Computed values

According to optPBE-vdW, BNU (1 0 0) (Cmcm) (3.5 Å film) has a work function Φ of 3.40 eV. At the PBEsol level, Ca2LaZn3 (1 0 1) (P4/mmm) (10.3 Å film) shows a work function Φ of 3.10 eV. At the HSEsol level, Rh8Sb2Zr (0 0 1) (Immm) (12.1 Å film) shows a work function Φ of 5.01 eV. According to r2SCAN+D3(BJ), the Cl_S defect (site 2 of 2) in a sheet of ordered W0.75Mo0.25STe (1 in 12) (remark: doubtful) has a work function Φ of 3.95 eV. According to PBEsol, La3N6W2 (1 0 1) (I4/mmm) (11.7 Å film) has a work function Φ of 2.99 eV. At the PBEsol level, Bi4SeY5 (1 1 0) (I4/m) (20.6 Å film) shows a work function Φ of 3.84 eV. At the PBEsol level, Al2CoCu2 (1 1 0) (I4mm) (4.2 Å film) shows a work function Φ of 4.69 eV. According to WC, the Mg_In defect in a sheet of ordered In0.5Ga0.5Se0.5Te0.5 (1 in 9) (remark: doubtful) has a work function Φ of 5.03 eV. According to PBEsol, the Mg_Ag defect in a sheet of Ag2Br6Tc (1 in 8) has a work function Φ of 5.58 eV. At the AM05 level, Au4NiZn3 (1 1 0) (P4/mmm) (11.1 Å film) shows a work function Φ of 4.81 eV. At the PBEsol level, the (110) surface of VW3Cr4 (P4/mmm) (6.3 Å film) shows a work function Φ of 4.95 eV. According to HSE06, the (100) surface of Co2NiB (I-4) (8.4 Å film) has a work function Φ of 4.44 eV. At the HSE06 level, AlPd2Sr (0 1 0) (Pmmn) (6.9 Å film) shows a work function Φ of 3.44 eV. According to PBEsol, CoGe2Sr (11-20) (R-3m) (4.0 Å film) has a work function Φ of 3.57 eV. At the HISS level, a (110) thin film of MoNi2Zn (about 7 Å thick, with W for the outermost Mo) shows a work function Φ of 4.42 eV. At the r2SCAN+SOC level, SScZr (1 0 0) (P4/nmm) (9.0 Å film) shows a work function Φ of 3.21 eV.